ordered inverse spinel dizinc stannate (P4<sub>1</sub>22), Ga<sub>Zn</sub>, at the 4a Wyckoff position, CN = 6 (O), d<sub>avg</sub> = 2.13 Å, Δμ<sub>i</sub> = 0 for all exchanged species, referenced to the pure elements by r2SCAN with HSE06 band edges (remark: not checked against measurements) → defect formation energy E^f for a mid-gap Fermi level -1.95 eV, q minimizing the formation energy E<sub>f</sub>(q) at E<sub>F</sub> = E<sub>g</sub>/2 above the VBM 1 e
α-germanium, Va<sub>Ge</sub>, at the measured lattice, charge -1, spin 1/2, about Cs symmetry, nucleus: Ge with 4 Ge at 2.45 to 2.49 Å, 2.49 Å from the atom with the most spin by HSE06 (remark: probably depends on the cell's size; sensitive to the k-mesh; the isotropic part lacks core polarization) → isotropic ⁷³Ge hyperfine constant -8.75 MHz, anisotropic ⁷³Ge hyperfine coupling constant b (A∥ = a + 2b) -1.51 MHz
O at the Σ9 (114)[1-10] symmetric tilt grain boundary in fcc Ir, one solute atom per 1.25 nm² by r2SCAN (remark: this method missed its lab check) → segregation energy at the most stable site, relative to a substitutional site in bulk Ir (negative = favorable segregation) -1.52 eV
aqueous [Hf(C6H5O7)(OH)3]²⁻, distorted octahedral, singlet, ligand bound by 1 alcohol OH and 2 carboxyl O, protonated at coordinated alcohol O; ligand, in any protonation state: citrate by ωB97M-V/SMD//B3LYP-D4 with no outer waters → min. WBI, Hf–O(ligand carboxyl) 0.40, greatest Wiberg BO of any Hf–O(carboxy) bond 0.46, Wiberg bond order from Hf to the ligand's alcohol OH 0.33, minimum Hf–OH Wiberg bond order 0.80, largest Wiberg index between hafnium and any coordinated OH⁻ 0.83
the reaction H2O* → OH* + H* on Si-terminated TaSi2(10-12) by optB88-vdW//rev-vdW-DF2 (remark: the same calculation in rev-vdW-DF2 missed its lab check; the surface itself rearranges) → activation energy (E<sub>a</sub>) relative to the adsorbed reactant state 0.37 eV, E<sub>TS</sub> relative to the gas-phase reactant -0.07 eV
metal-insulator-metal structure with Mo(110) electrodes and an amorphous Al<sub>2</sub>O<sub>3</sub> dielectric, O atom (bonded to 3 Al at 1.83 to 1.91 Å and 1 Mo at 2.23 Å; 2.2 Å into the amorphous Al2O3 from the electrode's outer plane) in a stack by r2SCAN ΔSCF (remark: atoms' shifts narrowly missed their lab check; one small model of the interface; the stack has a lower, rebuilt form; the shift's zero is unsure by a few tenths of an eV) → core-level shift (CLS) of O 1s from its mean binding energy in amorphous Al<sub>2</sub>O<sub>3</sub> between 3 and 5.5 Å from the metal -0.14 eV
monoclinic hafnium dioxide, Si<sub>Hf</sub>-Va<sub>O</sub> associate, charge -1, spin 1/2, on the O site with 3 Hf at a mean 2.08 Å, about C1 symmetry, nucleus: Hf with 7 O at 2.03 to 2.25 Å, 3.41 Å from the atom with the most spin by r2SCAN on HSE06 geometries (remark: the isotropic part lacks core polarization) → ¹⁷⁷Hf Fermi contact hyperfine interaction 17.1 MHz, dipolar ¹⁷⁷Hf hyperfine coupling constant T (A∥ = a<sub>iso</sub> + 2T) 0.76 MHz
the gas-phase ligand exchange Ir(EtCp)(chd) + Al(CH3)3 → Ir(CH3)(chd) + Al(EtCp)(CH3)2, chd: 1,3-cyclohexadiene by PBE0-D3(BJ)//ωB97X-D3(BJ) (remark: not checked against measurements) → enthalpy change at 298 K from the separated reactants to the singlet activated complex of step 2 of 2 76.4 kJ/mol
B(OiPr)3 adsorbed on hydroxylated α-Al2O3(0001), with 15.3 bridging OH per nm², coverage 0.73 per nm², intact by HSE06-D3//r2SCAN+rVV10 (remark: not checked against measurements) → E<sub>slab</sub>+ads − E<sub>slab</sub> − E<sub>ads</sub>,free -1.01 eV
4H-carborundum, C<sub>i</sub>-N<sub>i</sub> associate, 4H polytype, charge 0, spin 1/2, about C1 symmetry, nucleus: Si with 4 C at 1.85 to 1.91 Å, 2.44 Å from the atom with the most spin, mean of 2 alike by r2SCAN on HSE06 geometries (remark: this charge is never the stable one) → local spin population from Voronoi analysis 0.031 electrons
antipolar orthorhombic (Pbca) HfO2 with Si on 6.25% of the cation sites, clamped to the polar phase's (111) plane at -3% biaxial strain, in its own lowest orientation, one quasi-random Hf30Si2O64 cell by r2SCAN+rVV10 (remark: not checked against measurements; the monoclinic phase is strongly distorted) → energy relative to the monoclinic film 46.4 meV per formula unit
Si(100)-2×1:Cl, with a single Cl on every dimer atom, SiCl4 adsorbed, 1.18 nm² supercell by transition-state theory on HSE06-D3(BJ)//r2SCAN+rVV10 (remark: not checked against measurements) → log10 of the first-order rate constant for molecular desorption in s⁻¹ at 150 °C 12.7
beta-trisilicon tetranitride, Ti<sub>i</sub>, charge +1, spin 3/2, about S6 symmetry, nucleus: Si with 4 N at 1.73 to 1.74 Å, 5.75 Å from the atom with the most spin, mean of 6 alike by DD-PBE0 on HSE06 geometries → local spin population from Voronoi analysis 0.001 electrons
α-cristobalite SiO2(101) with 4.9 single silanols per nm², C atom (in C16H36MgN4; bonded to 3 H and C; C-C 1.52 Å; one of 8 alike) of reacted bis(N,N'-diisopropylacetamidinato)magnesium (turned into C16H36MgN4 (with H2 from the slab, on O)), coverage 0.61 per nm² by r2SCAN ΔSCF on r2SCAN+rVV10 geometries (remark: its lab check passed, but had no case like this; other products may be lower) → C 1s XPS peak position on a binding-energy scale zeroed at the adsorbate-free surface's vacuum level and calibrated with one measured line 290.53 eV
gaseous TaCl2Br3, name: tribromodichlorotantalum by ωB97M-V//ωB97X-D3(BJ) (remark: not checked against measurements) → IP_vert 10.31 eV, adiabatic ionisation energy to the rearranged cation 9.41 eV, vertical electron affinity 2.66 eV, adiabatic EA 2.89 eV, vertical electron detachment energy of the anion 3.10 eV
bare monoclinic ZrO2(-111), surface Zr atom (bonded to 6 O, and to Cl of the adsorbate; 1.3 Å below the adsorbate-free surface's top heavy atom; one of 3 alike) beside reacted SiH2Cl2 (split into ClH2Si (on O and Zr) and Cl (on Zr)), coverage 0.75 per nm² by r2SCAN on r2SCAN+rVV10 geometries (remark: other products may be lower) → atoms-in-molecules (AIM) charge on Zr in the ground state 2.63 e, final-state Bader charge of Zr, including the core-hole charge 2.66 e, range of initial-state Zr 3d5/2 core-level shifts among like atoms (max − min) 0.37 eV